- Zr4Cr2IrRh (P4/mmm), on the lattice of Nb4Cr2IrRh: OFR2 near-Fermi-level density of states (DOS, window half-width ≈ 0.2 eV) 0.644 states/eV per atom, spin polarization near the Fermi level -39.74 %, largest atomic spin magnetic moment 0.914 Bohr magnetons
- YLi3Sb2 (P-3m1): PBEsol+SOC near-Fermi-level density of states (DOS, window half-width ≈ 0.2 eV) 0.079 states/eV per atom